Calculations on SiGeS4 (I4_1/a, No. 88) with vdW-DF yield a calculated band gap of 0.67 eV.
With hybrid DFT (HSE06), we obtain for the IrSbTe(001) surface (P2_13, No. 198) (9.6 Å film) a conduction band minimum below the vacuum level of 4.46 eV.
With DFT (r2SCAN), we obtain for the (100) surface of TaNbWMo3 (P21/m) (13.5 Å film) a WF of 4.55 eV.
With PBEsol+SOC, we obtain for the Fe5Co6Si(001) surface (Immm, No. 71) (5.9 Å film) an average DOS within approximately ±0.2 eV of the Fermi level of 0.818 states/eV per atom, a maximum local spin moment of 2.868 Bohr magnetons and a largest orbital moment magnitude on any atom of 0.060 Bohr magnetons.
With mBEEF, we obtain for a neutral silver-on-platinum antisite (6-fold site) in Pt2AgSe3 (P-3m1, No. 164) (36-atom cell, from the pure elements) a ΔEf of 1.32 eV.
With hybrid DFT (HSE06), we obtain for Sc13Ag13S2O24 (P-1, No. 2) (far pair) a shortest S–S distance of 4.795 Å.
Calculations on Ba3Al2Sn3 (P21/m) with N12 yield a calculated highest occupied to lowest unoccupied eigenvalue gap of 0.000 eV.
With r2SCAN+D3(BJ), we obtain for Ti3TaS2Te5Se (Pm) an average DOS within approximately ±0.4 eV of the Fermi level of 0.495 states/eV per atom.
Calculations on a slab model of the (110) surface of Zr2Al3 (about 9 Å thick ({210} on the underlying cubic axes)) with v2-sregTM yield a WF of 3.73 eV.
Calculations on the Ir4Ni(100) surface (I4/m, No. 87) (6.0 Å film) with hybrid DFT (HSE06) yield a calculated band gap of 0.00 eV.
Calculations on Nb substituting for Ti (site 4 of 4) in HfZr2Ti5N4 (Pmm2) (1 in 15) with r2SCAN+SOC yield a substitution energy of 0.57 eV.
With WC, we obtain for the (001) surface of CoSi (P21/c) (9.0 Å film) an average DOS within approximately ±0.2 eV of the Fermi level of 0.483 states/eV per atom.
With DFT (r2SCAN), we obtain for a neutral Zr interstitial in ZrTi2N (Cmmm) (36-atom cell) a largest displacement magnitude among host-lattice atoms of 0.712 Å.
With PET-OMat-S+D3(BJ) (machine-learned potential), we obtain for the neutral silver vacancy in CsAgAu2Se2 (C2/m, No. 12) (36-atom cell, from the pure elements) (remark: doubtful: it relaxed to a cell whose proportions differ from the given one's by over 8%) a ΔEf of 0.51 eV.
Calculations on TaWS2Se2 (Cm) with rVV10 yield a B0 of 54 GPa.
With v2-sregTM, we obtain for the (100) surface of Sc5SeS5 (C2/m) (16.4 Å film) an average DOS within approximately ±0.2 eV of the Fermi level of 0.409 states/eV per atom.
Calculations on Zr3CN2 (P-6m2, No. 187) with PET-OMat-S (machine-learned potential) yield an elastic constant C44 of 114.5 GPa and a Hill-averaged Poisson ratio of 0.245.
With DFT-LDA, we obtain for the CdHg4S5(010) surface (Cm, No. 8) (6.2 Å film) a conduction band minimum below the vacuum level of 4.87 eV.
With DFT (PBEsol), we obtain for a neutral Li vacancy (site 6 of 6) in Li3TaO4 (P2/c) (48-atom cell, from the pure elements) a ΔEf of 5.10 eV.
With hybrid DFT (HSE06), we obtain for the Zr2TaMoC4(11-20) surface (R3m, No. 160) (8.0 Å film) a WF of 3.52 eV.
With hybrid DFT (HSE06), we obtain for BeHg3S4 (I-42m, No. 121) a calculated lowest direct band-gap energy E_dir of 1.386 eV.
Calculations on the Co2NiCu(11-20) surface (P3m1, No. 156) (6.2 Å film) with DFT (PBEsol) yield an average DOS within approximately ±0.2 eV of the Fermi level of 1.005 states/eV per atom, a spin polarization P close to the Fermi level of -67.38 % and a maximum local spin moment of 1.912 Bohr magnetons.
With MS2, we obtain for Mg4NiPtS8 (C2/m, No. 12) (remark: doubtful: it includes the strain energy of another functional's geometry) an E_form of -0.91 eV per atom.
With PET-MAD-S 1.6 (machine-learned potential), we obtain for RbNa2TaSe4 (I-42m) (remark: without LO-TO splitting) a highest phonon wavenumber at q = 0 (without LO–TO splitting) of 274 cm^-1.
Calculations on the Zr3Fe(110) surface (P4/mmm, No. 123) (4.5 Å film) with DFT (PBEsol) yield a WF of 3.81 eV.
Calculations on a neutral Rh-on-Pt antisite in RhPt3Al4 (R3) (32-atom cell) with DFT (r2SCAN) yield an average outward displacement of the defect's nearest neighbors of -0.016 Å and a largest displacement magnitude among host-lattice atoms of 0.032 Å.
With DFT (PBEsol), we obtain for Ta7Ir6 (R-3m, No. 166) (remark: without LO-TO splitting) a highest phonon wavenumber at q = 0 (without LO–TO splitting) of 264 cm^-1.
With hybrid DFT (HSE06), we obtain for a neutral magnesium-on-selenium antisite (next to 1 Mg and 3 Sc) in MgYSc4Se8 (R3m, No. 160) (28-atom cell, from the pure elements) (remark: doubtful: it includes the strain energy of another functional's geometry) a ΔEf of 5.15 eV.
Calculations on substitutional manganese on the iron site in FeIr5 (P4/mmm, No. 123) (1 in 8) with DFT (PBEsol) yield a substitution energy of -0.48 eV.
With DFT (PBEsol), we obtain for FeCuTi4Si4 (Cm, No. 8) an average DOS within approximately ±0.4 eV of the Fermi level of 0.677 states/eV per atom and a ΔE_mix vs. C2/m FeTi2Si2 and C2/m CuTi2Si2 of 23.44 meV per atom.
With DFT (r2SCAN), we obtain for Y3Sb (P1, No. 1) an average DOS within approximately ±0.4 eV of the Fermi level of 1.239 states/eV per atom.
With SevenNet-0 (machine-learned potential), we obtain for Mn2Pt3Ni5 (P4/mmm, No. 123) a B0 of 219 GPa.